Computed values

[RPBE-D3//r2SCAN+rVV10] BF3 adsorbed on hydroxylated hexagonal La2O3(0001), with 10.0 OH per nm², coverage 0.83 per nm², intact (remark: not checked against measurements; one of several forms of this termination; the surface is metastable, as it has a lower form): E_slab+ads − E_slab − E_ads,free = -1.99 eV
[ωB97M-V//ωB97X-D3(BJ)] AlCl2⁻ formation through loss of neutral NCO in DEA to gaseous AlCl2(NCO) (remark: not checked against measurements): thermodynamic threshold energy at 0 K = 2.78 eV
[HSE06 on r2SCAN geometries] a-In–Ga–Zn–O with cation ratio In:Ga:Zn = 4:1:1, O atom (neighbours Ga at 1.82 Å (which has 3 O), In at 2.15 Å (5 O), In at 2.24 Å (6 O), In at 2.37 Å (6 O); 4.18 Å from the defect) at an O vacancy holding one H (charge 0; as H on metal; the missing O was bonded to 3 In and 1 Ga; nearest metals In at 2.1 Å, In at 2.4 Å, Ga at 2.6 Å, In at 3.0 Å and In at 3.0 Å) (remark: not checked against measurements; a learned potential made the glass; this form is never the stable one in HSE06): ¹⁷O a_iso = -27.9 MHz, ¹⁷O hyperfine tensor eigenvalue closest to zero = -17.5 MHz, ¹⁷O hyperfine principal value (intermediate in magnitude) = -17.9 MHz, ¹⁷O HFC tensor principal value of greatest magnitude = -48.5 MHz
[DD-RSH-CAM] ZrO2 (space group Pca21), Li on Zr's site (remark: a further charge may be stable): most positive stable charge = 1 e, minimum stable charge state = -3 e
[r2SCAN+rVV10] Si(111) with every top Si atom bearing a single H, etch step (*Si)3SiH + HF(g) → (*Si)3SiF + H2(g) (HF replacing H), 1.15 nm^2 surface supercell: interatomic Si-F distance in the activated complex (bond made by the reaction) = 2.05 Å, H-H distance at the transition state (a bond that the reaction forms) = 0.95 Å, F-H separation at the saddle point (bond broken in the reaction) = 1.24 Å, Si-H separation at the saddle point (bond broken in the reaction) = 1.73 Å, lower bound on the imaginary frequency of the transition state = 1005 cm^-1
[rev-vdW-DF2] elementary step cyclo[CH2CH2CHCHCH]* → c-C5H6* + H* on the silicon-terminated CoSi2(111) surface (remark: this method missed its lab check): activation energy from the adsorbed reactant = 0.73 eV
[r2SCAN+rVV10] wurtzite AlN with Mg on 16.7% of the cation sites and Ta on 8.33% of the cation sites, (0001) film at +1% biaxial strain, one quasi-random Al36Mg8Ta4N48 cell (remark: this method missed its lab check): electronic dielectric constant in the basal plane = 4.59, ε∞ parallel to c = 4.84
[HSE] α-GeSe (space group Pnma), Ta on Ge's site, with the pure elements as reservoirs (remark: a hybrid suits this metal reservoir poorly; not checked against measurements): defect formation energy of the -1 charge state for EF at the valence band edge = 1.97 eV, defect formation energy of the -2 charge state for EF at the valence band edge = 3.31 eV
[r2SCAN+rVV10//rev-vdW-DF2] Zn(C2H5)(CF3COCHCOCF3) adsorbate on the (111) facet of Rh, hfac: hexafluoroacetylacetonate (remark: the same calculation in rev-vdW-DF2 missed its lab check on binding energies; the slab's lower magnetic state isn't used): free energy of adsorption with harmonic vibrational contributions at 200 °C and 10 Pa = -1.88 eV, free energy of adsorption with harmonic vibrational contributions at 300 °C and 10 Pa = -1.56 eV, free energy of adsorption with harmonic vibrational contributions at 400 °C and 10 Pa = -1.24 eV
[HSE] zincite (zinc oxide), La_Zn center, charge state +1: La–O distance to the 3 nearest O neighbors = 2.23 Å, La–O stretching force constant for the 3 nearest O neighbors = 8.8 eV/Å², d(La–O) for the 4th nearest O atom = 2.28 Å, La–O stretching force constant for the 4th nearest O atom = 7.0 eV/Å²
[HSE] 4H-SiC (space group P63mc), interstitial B, 4H polytype, charge +2, spin 1/2, about C3v symmetry, nucleus: Si with 4 C at 1.87 to 1.94 Å, 2.46 Å from the atom with the most spin, mean of 3 alike: net spin within the atom's Voronoi cell = 0.043 electrons, local s-channel spin population (PAW-sphere projection) = 0.005 electrons, local p-channel spin population (PAW-sphere projection) = 0.002 electrons, atomic d spin population ρd (PAW sphere) = 0.014 electrons
[r²SCAN] amorphous InGaZnO4 (cooled at 270 K/ps), In atom (bonded to 6 O; 3.53 Å from the defect) at an O vacancy (charge 0; the missing O was bonded to 1 In, 1 Ga and 2 Zn; nearest metals Zn at 1.7 Å, Zn at 1.7 Å, Ga at 1.7 Å, In at 2.4 Å and In at 3.4 Å) (remark: not checked against measurements; a learned potential made the glass; includes a lasting rearrangement of the glass; with the core hole its sign may differ): In 1s XPS binding energy shift (initial-state approximation) referenced to the mean of all In sites in the defect-free film = -0.36 eV, In 1s binding energy shift in the initial-state approximation, relative to the same atom without the defect = -0.23 eV
[r2SCAN on HSE06 geometries] wurtzite GaN (space group P63mc), Fe on Ga's site, charge 0, spin 5/2, about C3v symmetry: combined contribution of all iron atoms to the net spin magnetisation = 3.99 electrons, combined contribution of all gallium atoms to the net spin magnetisation = 0.13 electrons, combined contribution of all nitrogen atoms to the net spin magnetisation = 0.88 electrons
[rev-vdW-DF2//r2SCAN+rVV10] β-Si3N4(0001) terminated with 6.0 NH2 and 6.0 NH groups per nm², reaction N-H* + AlCl3 → N-AlCl2* + HCl (first ligand exchange), periodic surface cell, 1.50 nm² (remark: not checked against measurements): adsorption energy before reaction (negative if bound) = -2.18 eV, energy of the separated products relative to the separated reactants = -0.53 eV, energy of the separated products relative to the separated reactants, at the best site found = -0.79 eV, energy of reaction from isolated reactants to adsorbed products, before any product desorbs = -0.93 eV, desorption energy of the volatile product = 0.40 eV
[B2GP-PLYP-D3(BJ)//ωB97X-D3(BJ)] electron-impact ion-pair formation from gas-phase CrO2 giving CrO⁺ and O⁻ (remark: not checked against measurements; spin-contaminated): thermodynamic threshold energy at 0 K = 12.90 eV
[transition-state theory on HSE06-D3(BJ)//r2SCAN+rVV10] amorphous HfO2 with 6.7×10¹⁴ OH/cm², reaction O-H* + SiH3Me → O-SiH2Me* + H2 (SiH3Me = methylsilane), surface cell area 1.19 nm², p = 10 Pa (remark: r2SCAN+rVV10 missed its lab check on sticking probabilities; one patch of a glass that a learned potential made; other bonds change too): Ea(from adsorbed state, 250 °C) in the Arrhenius rate law = 0.74 eV, decadic logarithm of the rate coefficient in s⁻¹ for reaction out of the adsorbed state at 250 °C = 3.9, log10 of the back-reaction rate constant in s⁻¹ at 250 °C = 1.5, decadic logarithm of the reaction probability per incident molecule at 250 °C = -5.7
[HSE06 ΔSCF] SiO2/Si(001), mean line of the regular Si atoms inside the amorphous SiO2 in a stack (remark: one small model of the interface; the frozen core made Si's shifts 12% too large in test molecules; includes this model's interface dipole): Si 2p core-electron binding energy shift (ΔCEBE), with the average inside the silicon set to zero = 4.09 eV
[ωB97M-V//r2SCAN+rVV10] amorphous Al2O3 with 7.2×10¹⁴ OH/cm², reaction PH3 → PH2* + H*, simulation cell cross-section 1.11 nm² (remark: r2SCAN+rVV10 missed its lab check on barriers; includes a surface proton's move; one patch of a glass that a learned potential made; the slab has a lower form): energy barrier with respect to the adsorbed state = 2.50 eV
[r2SCAN ΔSCF on HSE06 geometries] a-Al2O3/a-InGaZn4O7 stack, Al atom (bonded to 4 O at 1.70 to 1.80 Å; 1.8 Å from the defect's centre; 3.3 Å into the amorphous Al2O3 from the interface) at an O vacancy (charge +2; 5.1 Å into the amorphous Al2O3 from the interface) in a stack (remark: atoms' shifts narrowly missed their lab check; one small model of the interface; includes a wider rearrangement of the stack; the frozen core made Al's shifts 12% off in test molecules): ΔBE(Al 2p) vs. the interior mean of defect-free amorphous Al2O3 = 0.64 eV
[ωB97M-V//ωB97X-D3(BJ)] gas-phase ligand exchange between Al(CH3)3 and AlI3 to form Al(CH3)2I and Al(CH3)I2 (remark: not checked against measurements): ΔrH(298 K) = -31.2 kJ mol⁻¹, ΔG_rxn (100 °C, 1 bar) = -41.7 kJ mol⁻¹, ΔG_rxn (200 °C, 1 bar) = -44.7 kJ mol⁻¹, ΔG_rxn (300 °C, 1 bar) = -47.7 kJ mol⁻¹, ΔG_rxn (400 °C, 1 bar) = -50.8 kJ mol⁻¹
[PBEsol on rescaled r2SCAN geometries] cubic titanium nitride (space group Fm-3m), free-standing [100] nanowire (d = 0.83 nm), 24 atoms/cell, cell formula Ti12N12: density of states at the Fermi level = 0.349 states/(eV atom)
[r²SCAN] amorphous form of Ga2O3, Ga atom (bonded to 5 O at 1.86 to 1.99 Å), quenched structure 1, no defects (remark: such values missed their lab check; a learned potential made the glass; the sign means little, as η is near 1): ⁷¹Ga quadrupole coupling constant (C_Q) = 21.4 MHz, electric-field-gradient (EFG) asymmetry η = 0.94
[ωB97M-V//ωB97X-D3(BJ)] gas-phase dissociative electron attachment e⁻ + pyrazine → C4H3N2 (SMILES [c]1cnccn1) + H⁻ (remark: not checked against measurements): thermodynamic threshold energy at 0 K = 3.86 eV
[r²SCAN] N DB with two Si back bonds near the Si3N4/(001) Si interface, 3.3 Å into the amorphous Si3N4 from interface 1, total charge 0, reaction: N• + H2 → N-H + H (remark: one path at one site in one model; an end point may not be fully relaxed; more than one step, with one saddle converged; not checked against measurements): Ea,rev = 0.33 eV